First-principles data

Q: What does r2SCAN give for Lu2Ru2O7 [Fd-3m] (remark: the magnetic order is undecided)?
A: The total magnetic moment per atom is 0.00 μB/atom.

Task: estimate the r2SCAN+rVV10 result for CuBiOTe [P4/nmm, No. 129].
Answer: total magnetic moment per atom 0.00 μB/atom

Q: What does HSEsol give for Zn7CdMg24Te32 [P-43m, No. 215]?
A: The total magnetic moment per atom is 0.00 μB/atom.

Q: What does HSE06 give for La16Mo7O48Se [Cm, No. 8]?
A: The total magnetic moment per atom is 0.00 μB/atom.